Calculated properties

ZrNbMoO6(AsO4) (space group #77), carriers: holes; HSE06 with spin-orbit coupling where it matters, at 300 K; density-of-states mass of the holes in HSE06 4.51 mₑ
SiOS (space group C2221); HSE06 with spin-orbit coupling where it matters, at 300 K; density-of-states mass of the holes in HSE06 3.22 mₑ
RhSCl (space group #186); HSE06 with spin-orbit coupling where it matters, at 300 K; density-of-states mass of the holes in HSE06 4.86 mₑ
LiGa2AsS2 (space group #119); HSE06 with spin-orbit coupling where it matters, at 300 K; density-of-states mass of the holes in HSE06 0.74 mₑ
Zn2SnAs2I2 (space group P-4m2); HSE06; density-of-states mass of the holes in HSE06 0.70 mₑ; density-of-states mass of the electrons in HSE06 0.19 mₑ; complexity factor of the holes in HSE06 0.8; hole mass in HSE06, in the lightest direction 0.70 mₑ; hole mass in HSE06, in the heaviest direction 1.39 mₑ; least vertical distance from the holes' band to the next, near its edge, in HSE06 0.07 eV
GeSiAs2 (space group #156); HSE06 with spin-orbit coupling where it matters, at 300 K; density-of-states mass of the holes in HSE06 0.34 mₑ
MgZn2P2 (space group P-3m1); HSE06; density-of-states mass of the holes in HSE06 1.15 mₑ; density-of-states mass of the electrons in HSE06 0.81 mₑ; complexity factor of the holes in HSE06 1.7; hole mass in HSE06, in the lightest direction 0.81 mₑ; hole mass in HSE06, in the heaviest direction 0.82 mₑ; least vertical distance from the holes' band to the next, near its edge, in HSE06 0.00 eV
LiSi2C2 (space group #166); HSE06 with spin-orbit coupling where it matters, at 300 K; density-of-states mass of the holes in HSE06 1.58 mₑ
Sr5Sb2O2 (space group #46); HSE06 with spin-orbit coupling where it matters, at 300 K; density-of-states mass of the holes in HSE06 0.51 mₑ; density-of-states mass of the electrons in HSE06 0.67 mₑ
Cd2Zn3InGa4As5S5 (space group Pmm2); HSE06 with spin-orbit coupling where it matters, at 300 K; density-of-states mass of the holes in HSE06 0.54 mₑ
SrCrO2 (space group #123); HSE06 with spin-orbit coupling where it matters, at 300 K (remark: without spin-orbit coupling); density-of-states mass of the holes in HSE06 6.83 mₑ
Zr3WS8 (space group #149), carriers: holes; HSE06 with spin-orbit coupling where it matters, at 300 K; density-of-states mass of the holes in HSE06 0.65 mₑ
CsSmCdTe3 (space group #63); HSE06 with spin-orbit coupling where it matters, at 300 K (remark: without spin-orbit coupling); density-of-states mass of the holes in HSE06 0.71 mₑ; density-of-states mass of the electrons in HSE06 0.78 mₑ
SrCaZnP2 (space group #36); HSE06; density-of-states mass of the holes in HSE06 0.60 mₑ; density-of-states mass of the electrons in HSE06 1.34 mₑ; complexity factor of the holes in HSE06 1.7; hole mass in HSE06, in the lightest direction 0.18 mₑ; hole mass in HSE06, in the heaviest direction 1.27 mₑ; least vertical distance from the holes' band to the next, near its edge, in HSE06 0.30 eV
layered LiRhO2; HSE06 with spin-orbit coupling where it matters, at 300 K; density-of-states mass of the holes in HSE06 9.86 mₑ
YSc2N3 (space group #164); HSE06 with spin-orbit coupling where it matters, at 300 K; density-of-states mass of the holes in HSE06 0.54 mₑ